Simulation summary

When the (110) surface of bcc Fe (Im-3m) (9.8 Å film) is calculated with PBEsol, the mean distance to the nearest neighbour is 2.406 Å, the distance between the film's outermost nuclei is 7.859 Å and the shortest distance between two atoms is 2.405 Å.
When substitutional silicon on the aluminum site (Si_Al) in monoclinic AuAlAsBr (Cc) (1 of 8 replaced) is calculated with PBEsol, the net spin moment of the cell is 1 μB and the largest spin moment on one atom is 0.185 μB.
When an isolated sheet of 3R-MoSSe (R3m) (2-layer-thick film) is calculated with HSE06@PBE (remark: doubtful), the electron affinity is 3.2 eV.
When the (001) surface of Ag2CO3 (P21/m) (14.8 Å film) is calculated with r2SCAN, the surface energy is 0.5 J/m².